Simulation summary

compound; system; method; remark; thermochemical onset at 0 K [eV]
gas-phase dissociative ionization e⁻ + AlMe(OAc) → AlMe⁺ + OAc + 2 e⁻; -; B2GP-PLYP-D3(BJ)//ωB97X-D3(BJ); not checked against measurements; 11.87
the gas-phase ion-pair formation e⁻ + InH2F → InHF⁺ + H⁻ + e⁻; -; B2GP-PLYP-D3(BJ)//ωB97X-D3(BJ); not checked against measurements; 10.03
electron-impact cracking of GeFBr2 gas to GeBr2⁺ + F + 2e⁻; -; ωB97M-V//ωB97X-D3(BJ); not checked against measurements; 12.87
the gas-phase dissociative ionization e⁻ + CCl2I → CCl2⁺ + I + 2 e⁻; -; PBE0-D3(BJ)//ωB97X-D3(BJ); not checked against measurements; 10.84
gas-phase ion-pair formation e⁻ + GeMe4 → GeMe3⁺ + CH3⁻ + e⁻; -; ωB97M-V//ωB97X-D3(BJ); not checked against measurements; 9.62
the gas-phase ion-pair formation e⁻ + CF3OCH3 → CH3OCF2⁺ + F⁻ + e⁻; parent molecule: methyl trifluoromethyl ether; B2GP-PLYP-D3(BJ)//ωB97X-D3(BJ); not checked against measurements; 9.19
gas-phase ion-pair formation e⁻ + C2HF3 → CF2=CH⁺ + F⁻ + e⁻; parent molecule: trifluoroethylene; ωB97M-V//ωB97X-D3(BJ); "not checked against measurements; a ground state's spin is unsure"; 11.96
appearance of H⁺ from gaseous SnHCl3 under electron impact (co-products: SnCl3 + 2 e⁻); -; ωB97M-V//ωB97X-D3(BJ); not checked against measurements; 16.39
electron-impact ion-pair formation from gas-phase Ni(CO)3(PF3) producing Ni(CO)2(PF3)⁻ and CO⁺; -; r²SCAN-D4//ωB97X-D3(BJ); not checked against measurements; 13.73
dissociative attachment process e + AlCl(NH2) → Cl⁻ + Al(NH2) in the gas phase; -; CCSD(T)//ωB97X-D3(BJ); not checked against measurements; -0.26
ionizing electron–WF5(NH2) collision in the gas phase that yields the WF5 cation, a neutral NH2 fragment and 2 free electrons; -; ωB97M-V//ωB97X-D3(BJ); not checked against measurements; 12.41
Sr(OH)⁺ + OH⁻ channel in the electron-impact ion-pair dissociation of gas-phase Sr(OH)2; -; B2GP-PLYP-D3(BJ)//ωB97X-D3(BJ); not checked against measurements; 7.78
gas-phase dissociative electron attachment e⁻ + SbH2(NEtMe) → SbH2⁻ + NEtMe; -; PBE0-D3(BJ)//ωB97X-D3(BJ); not checked against measurements; 0.61
gas-phase dissociative ionization e⁻ + Zr(tBu)Cl3 → Zr(tBu)Cl2⁺ + Cl + 2 e⁻; -; B2GP-PLYP-D3(BJ)//ωB97X-D3(BJ); not checked against measurements; 11.63
the gas-phase ion-pair formation e⁻ + nacnac → CH3NC(CH3)CHC(CH3)N⁺ (rearranged) + CH3⁻ + e⁻; parent molecule: the neutral radical of the N,N'-dimethyl-2,4-pentanediiminato ligand; r²SCAN-D4//ωB97X-D3(BJ); not checked against measurements; 8.43
gas-phase dissociative ionization e⁻ + InCl(OtBu) → InCl + OtBu⁺ (rearranged) + 2 e⁻; -; ωB97M-V//ωB97X-D3(BJ); not checked against measurements; 6.97